PBEsol gives Mn substituting for Mo in Ta2Mo (space group P4/nmm) (1 in 8) a density of states N(E) averaged over approximately E$_{F}$ ± 0.4 eV of 0.888 states/eV per atom.
r2SCAN+SOC predicts that a S dopant on a Sb site (S$_{Sb}$) (site 3 of 3) in triclinic In$_{6}$AsSb$_{5}$ (space group P$\bar{1}$) (substitution level 1/10) has a density of states N(E) averaged over approximately E$_{F}$ ± 0.4 eV of 0.465 states/eV per atom.
SG4 gives cubic PtIn$_{2}$ (space group Fm$\bar{3}$m) a density of states N(E) averaged over approximately E$_{F}$ ± 0.4 eV of 0.378 states/eV per atom.
TASK predicts that L12 Ni$_{3}$In has a density of states N(E) averaged over approximately E$_{F}$ ± 0.4 eV of 0.786 states/eV per atom, a near-E$_{F}$ spin polarization of -57.67 % and a maximum local spin moment of 0.318 μ_B.
r²SCAN gives hexagonal TaW$_{4}$MoN$_{6}$ (space group P$\bar{6}$m2) a density of states N(E) averaged over approximately E$_{F}$ ± 0.4 eV of 0.465 states/eV per atom.
PBEsol predicts that Ti2HfIr2CoGa2 (space group P-4m2) has a density of states N(E) averaged over approximately E$_{F}$ ± 0.4 eV of 0.728 states/eV per atom.
BLYP gives orthorhombic Ti$_{5}$ReMo$_{2}$ (space group Pmm2) a density of states N(E) averaged over approximately E$_{F}$ ± 0.4 eV of 1.398 states/eV per atom.
r2SCAN+rVV10 gives a neutral N vacancy (V$_{N}$) in monoclinic Mn$_{6}$N (space group C2/m) (28-site supercell) a density of states N(E) averaged over approximately E$_{F}$ ± 0.4 eV of 1.130 states/eV per atom.